Calculated properties

Q: What does N12-SX give for C2ClNO in P-1 (at 1.5 GPa)?
A: The calculated band gap is 4.86 eV.